First-principles data

* NiV2Se4 (C2/m): r²SCAN enthalpy of formation -0.69 eV per atom
* PtGe2 (Fm-3m): r²SCAN enthalpy of formation -0.27 eV per atom
* rhombohedral Fe2PtNi (R-3m, #166): MACE-MPA-0 (machine-learned potential) enthalpy of formation -0.01 eV per atom
* orthorhombic CaMgIn (Pnma, #62): LDA (remark: doubtful: it includes the strain energy of another functional's geometry) enthalpy of formation -0.38 eV per atom
* Mg2Rh3Si (Cmmm): r²SCAN enthalpy of formation -0.77 eV per atom
* rhombohedral Zn2In3MnS8 (R-3m, #166): PET-OMat-S (machine-learned potential) enthalpy of formation -0.60 eV per atom
* monoclinic Mo2VSe5Te (Cm, #8): HSE06+D3(BJ) (remark: doubtful: it includes the strain energy of another functional's geometry) enthalpy of formation -0.66 eV per atom
* orthorhombic V2MoAl (Ama2, #40): GGA-PBEsol enthalpy of formation -0.20 eV per atom
* monoclinic NaAgCd2In2S6 (Pm, #6): PET-MAD-S 1.6 (machine-learned potential) enthalpy of formation -0.82 eV per atom
* hexagonal Hf2As (P-62m, #189): r²SCAN enthalpy of formation -0.81 eV per atom
* tetragonal BaPd4Ge4 (I4/m, #87): MACE-MPA-0 (machine-learned potential) enthalpy of formation -0.51 eV per atom
* Al2Si2O7 (P21/c): r²SCAN enthalpy of formation -3.12 eV per atom; vs measured: Al2Si2O7 (metakaolinite): formation enthalpy = -3341 kJ/mol (298 K)